Calculated properties

| formula | symmetry | case | theory | remark | total magnetization of the cell [μ_B] | maximum site-projected spin moment [μ_B] |
|---|---|---|---|---|---|---|
| C2SiZr | R3m | neutral Si-site vacancy (V(Si)), supercell of 28 atoms | GGA-PBEsol | doubtful: the moment doesn't fit the electron count, so bands are partly filled on this k-mesh | 2.164 | 0.125 |